Calculated properties

P$_{4}$O$_{2}$S$_{2}$TeSe (Cm) | r²SCAN+D3(BJ) | direction-averaged hole mass m$_{h}$ (harmonic mean): 0.408 m_0
WSnO$_{5}$ (Cm) | AM05 (remark: doubtful) | direction-averaged hole mass m$_{h}$ (harmonic mean): 2.213 m_0